β-divanadium nitride (P-31m), +1% uniaxial strain along [11-20] by DFT (PBEsol) -> unit-cell parameter a 4.869 angstrom, unit-cell parameter c 4.496 angstrom, D_calc 6.216 g/cm³, mean nearest-neighbour distance 1.978 angstrom, minimum first-shell coordination distance d_min of N 1.976 angstrom, largest N–ligand distance in the first coordination shell 1.987 angstrom [measured: unstrained V2N (hexagonal, P-31m): density = 5.99 g/cm³ (theoretical density); unstrained V2N (β, hexagonal, P-31m): a = 4.91, c = 4.55 Å (beta phase, range VN0.37 to VN0.493)]
CaSrSn2Se6 (Imm2) by r2SCAN meta-GGA -> unit-cell parameter a 7.331 angstrom, unit cell dimension b 10.49 angstrom, unit-cell parameter c 7.276 angstrom, D_calc 4.978 g/cm³, mean nearest-neighbour distance 2.770 angstrom, minimum Sn–neighbor distance d_min 2.691 angstrom
Ca2ScNbO6 (P4/mmm) by DFT (PBE) -> unit-cell parameter a 4.027 angstrom, unit-cell parameter c 8.114 angstrom, D_calc 3.962 g/cm³, mean nearest-neighbour distance 2.119 angstrom
Gd3MoC7 (Cmcm) by PBE+U -> unit-cell parameter a 3.794 angstrom, unit cell dimension b 18.11 angstrom, unit-cell parameter c 8.040 angstrom
Cd2MnSeTe2 (Imm2), -2% biaxial strain in the (001) plane by DFT (PBEsol) -> unit-cell parameter a 4.367 angstrom, unit cell dimension b 4.377 angstrom, unit-cell parameter c 19.06 angstrom, D_calc 5.598 g/cm³, mean nearest-neighbour distance 2.661 angstrom, minimum first-shell coordination distance d_min of Mn 2.522 angstrom
HfPd (Pm-3m) by DFT (PBEsol) -> unit-cell parameter a 3.280 angstrom, D_calc 13.40 g/cm³, mean nearest-neighbour distance 2.841 angstrom
TaNbN2 (P-6) by DFT (PBEsol) -> unit-cell parameter a 5.189 angstrom, unit-cell parameter c 5.781 angstrom, D_calc 11.15 g/cm³, mean nearest-neighbour distance 2.074 angstrom, minimum first-shell coordination distance d_min of Nb 2.043 angstrom, largest Nb–ligand distance in the first coordination shell 2.170 angstrom
GeP2Te4 (I-4m2), at 4 GPa by DFT-LDA -> unit-cell parameter a 5.501 angstrom, unit-cell parameter c 10.91 angstrom, D_calc 6.485 g/cm³, mean nearest-neighbour distance 2.719 angstrom, mean bond length between the P site and its 6 nearest neighbours 2.740 angstrom